[PET-OMat-S (machine-learned potential)] half-Heusler hafnium nickel tin, Al-for-Sn substitution, sublattice concentration 1/8: substitution energy = 0.33 eV
[SevenNet-0 (machine-learned potential)] ordered PdSe0.25S1.75 in R3, rhombohedral: Debye temperature from elastic wave velocities = 144.0 K
[PBE+D3(BJ)] 3R-niobium diselenide: formation energy = -0.85 eV/atom
[DFT-r2SCAN] Al2 In1 Sb3 in P1, triclinic, neutral In-site vacancy (site 1 of 2), 24 atoms per supercell: calculated maximum gap around the Fermi energy = 0.962 eV, calculated HOMO-LUMO gap = 0.000 eV
[DFT-PBE] Al1 N6 Sc4 Y1 in Pm, monoclinic (remark: doubtful: the gap is so narrow that the bands may be inverted): hole effective mass (harmonic mean over directions) = 0.414 m₀
[DFT-PBE] Bi1 Na2 Sb1 Se4 in Imma, orthorhombic: density ρ = 5.350 g/cc, mean NN distance = 2.959 angstrom, lattice parameter a = 8.432 angstrom, b-axis lattice constant = 8.511 angstrom, length of lattice vector c = 11.98 angstrom, average distance from Bi to its 6 nearest neighbors = 2.970 angstrom
[DFT (LDA)] θ-Al2O3 in C2/m, (001) surface, 16.3 Å film: calculated band-gap energy = 2.98 eV; vs experiment: bulk Al2O3 (θ, C2/m): band gap 7.4 eV
[MACE-MPA-0+D3(BJ) (machine-learned potential)] Al5 Ga3 In2 N10 in Pm, monoclinic: GH = 135.0 GPa, Hill-averaged Young's modulus = 338.9 GPa, maximum zone-centre phonon frequency ω_max of the modelled cell = 712.0 cm^-1, energy of mixing ΔE_mix (reference states: InAl4N5 and InGa4N5, both in space group R-3m) = 20.55 meV per atom, νH = 0.255, vL (polycrystal) = 8.112 km/s